Computed values

RPBE ΔSCF on r2SCAN+rVV10 geometries gives a surface Cu atom (bonded to 12 Cu; 3.4 Å below the surface's top heavy atom; one of 16 alike) of Cu(100), with half a layer of Cl in fourfold hollows (c(2×2)) a Cu 2p3/2 binding energy (referenced to the Fermi level, calibrated to one measured line) of 932.74 eV and a Cu 2p3/2 core-level shift with respect to the substrate line of -0.07 eV.